Crystal & Symmetry & Method & Result \\
\hline
manganese plutonium nitride (Mn₂Pu₃N₆) & I4/mmm & r2SCAN & 3d-projected local density of states at the Fermi level per eV per manganese atom 0.34; 6d-projected local density of states at the Fermi level per eV per plutonium atom 0.11; 5f-projected local density of states at the Fermi level per eV per plutonium atom 2.02; 2p-projected local density of states at the Fermi level per eV per nitrogen atom 0.056 \\
trigonal dititanium carbide & R3̄m & r2SCAN & 3d-projected local density of states at the Fermi level per eV per titanium atom 0.91; 2p-projected local density of states at the Fermi level per eV per carbon atom 0.054 \\
Ag2FeTeO6 & P21/c & r2SCAN+U & 4d-projected local density of states at the Fermi level per eV per silver atom 0.34; 3d-projected local density of states at the Fermi level per eV per iron atom 0.020; 5s-projected local density of states at the Fermi level per eV per tellurium atom 0.002; 5p-projected local density of states at the Fermi level per eV per tellurium atom 0.006; 2p-projected local density of states at the Fermi level per eV per oxygen atom 0.12 \\
luberoite (Pt₅Se₄) & - & r2SCAN & 5d-projected local density of states at the Fermi level per eV per platinum atom 0.26; 4p-projected local density of states at the Fermi level per eV per selenium atom 0.28 \\
Mg-Hf-Zr compound MgHfZr₂ & R3m & r2SCAN & 5d-projected local density of states at the Fermi level per eV per hafnium atom 0.86; 4d-projected local density of states at the Fermi level per eV per zirconium atom 1.37 \\
Ba-Cu-Ga compound Ba₂Cu₂Ga & Immm & r2SCAN & 5d-projected local density of states at the Fermi level per eV per barium atom 0.92; 3d-projected local density of states at the Fermi level per eV per copper atom 0.12; 4s-projected local density of states at the Fermi level per eV per gallium atom 0.029; 4p-projected local density of states at the Fermi level per eV per gallium atom 1.10 \\
Cr-Pd-Ag compound CrPd₄Ag & Pmmm & r2SCAN & 3d-projected local density of states at the Fermi level per eV per chromium atom 1.63; 4d-projected local density of states at the Fermi level per eV per palladium atom 0.85; 4d-projected local density of states at the Fermi level per eV per silver atom 0.11 \\
yttrium platinum germanide (Y₂PtGe) & P2₁/m & r2SCAN & 4d-projected local density of states at the Fermi level per eV per yttrium atom 0.17; 5d-projected local density of states at the Fermi level per eV per platinum atom 0.067; 4s-projected local density of states at the Fermi level per eV per germanium atom 0.006; 4p-projected local density of states at the Fermi level per eV per germanium atom 0.22 \\
PtPd₆Ca₂SrB₂ & R3̄m & r2SCAN & 4d-projected local density of states at the Fermi level per eV per strontium atom 0.12; 3d-projected local density of states at the Fermi level per eV per calcium atom 0.17; 4d-projected local density of states at the Fermi level per eV per palladium atom 0.10; 5d-projected local density of states at the Fermi level per eV per platinum atom 0.14; 2p-projected local density of states at the Fermi level per eV per boron atom 0.30 \\
barium iron tin oxide (Ba₃FeSn₂O₉) & P3̄m1 & r2SCAN+U & 5d-projected local density of states at the Fermi level per eV per barium atom 0.002; 3d-projected local density of states at the Fermi level per eV per iron atom 0.17; 5s-projected local density of states at the Fermi level per eV per tin atom 0.004; 5p-projected local density of states at the Fermi level per eV per tin atom 0.009; 2p-projected local density of states at the Fermi level per eV per oxygen atom 0.11 \\
ZrNi5B2 & Immm & r2SCAN & 4d-projected local density of states at the Fermi level per eV per zirconium atom 0.43; 3d-projected local density of states at the Fermi level per eV per nickel atom 0.41; 2p-projected local density of states at the Fermi level per eV per boron atom 0.18 \\
Sr3La & P-6m2 & r2SCAN & 4d-projected local density of states at the Fermi level per eV per strontium atom 0.28; 5d-projected local density of states at the Fermi level per eV per lanthanum atom 0.42; 4f-projected local density of states at the Fermi level per eV per lanthanum atom 0.044 \\